Simulation summary

Crystal	Symmetry	System	Theory	Remark	Result
wurtzite-derived Mg2PN3	-	-	GAM	-	isotropic shear modulus μ (Hill approximation) 93.49 GPa; VRH Young's modulus 232.3 GPa; Poisson's ratio νH in the Hill approximation 0.242; speed of sound (longitudinal, polycrystalline) 9.472 km/s; S-wave velocity of the polycrystalline material 5.524 km/s
ZnCdMnNbO6	No. 1	AFM, alternating (010) planes	GGA-PBEsol	-	volume 11.2 Å³ per atom
MoZr5N5	No. 12	-	PET-OMAD-S (machine-learned potential)	-	ΔHf -1.51 eV atom⁻¹
Ti6Sc2N	No. 164	-	PET-OMAD-S (machine-learned potential)	-	elastic constant C44 45.57 GPa; Poisson's ratio νH in the Hill approximation 0.318; speed of sound (longitudinal, polycrystalline) 5.658 km/s; S-wave velocity of the polycrystalline material 2.921 km/s; θD from elastic constants 382.5 K
CdAlSbSe	R3m	-	r²SCAN	-	bulk modulus B0 53 GPa
Pt3TiTeSe7	No. 8	ε_biax = +0.8% in the (001) plane	rev-vdW-DF2	-	volume 22.4 Å³ per atom
YCu2Sn2	P4/nmm	-1% biaxial strain in the (001) plane	r²SCAN	-	lattice parameter along the a axis 4.298 Å; lattice parameter c 10.85 Å; mass density 7.516 g/cm3; average nearest-neighbour interatomic distance 2.684 Å; shortest bond length from Sn to its first coordination sphere 2.482 Å; largest Sn–ligand distance in the first coordination shell 2.637 Å
B-Ta2O5	-	uniaxially strained by +2.25% along [100]	WC	-	energy difference ΔE with respect to the unstrained lattice 4.672 meV atom⁻¹; uniaxial normal stress (compression negative) 5.631 GPa
CoNiGeSi	No. 6	+1% biaxial (001) strain at constant perpendicular cell length	r²SCAN	-	electronic density of states near the Fermi level (within about 0.2 eV) 0.319 states/eV per atom; energy difference ΔE with respect to the unstrained lattice 3.146 meV atom⁻¹; average in-plane normal stress (+ tensile, − compressive) 4.090 GPa
SnAt2	No. 166	-	AM05	-	computed VBM–CBM gap 1.03 eV
Hf3ZrO8	No. 38	+3% biaxial (001) strain at constant perpendicular cell length	GGA-PBEsol	without LO-TO splitting	highest optical phonon frequency at Γ 631 cm-1
Al2NP	R3m	at 2 GPa	HSE	-	computed min. direct gap 0.326 eV
rhombohedral BiFeO3	R3c	-2% biaxial strain in the (11-20) plane	HSE	-	strain perpendicular to the (11-20) plane 1.399 %
Sr2Sn	No. 62	-	MS2	-	CBM effective mass 0.21 m_e
In2CN2O2	No. 194	-	GAM	-	computed min. direct gap 1.740 eV
KAgGe2H6	No. 6	-	GGA-PBEsol	-	bulk modulus B0 9 GPa